DFT results

1. R-Nb$_{2}$O$_{5}$: PBE+D3(BJ) energy relative to the Pbam phase 36.92 meV/atom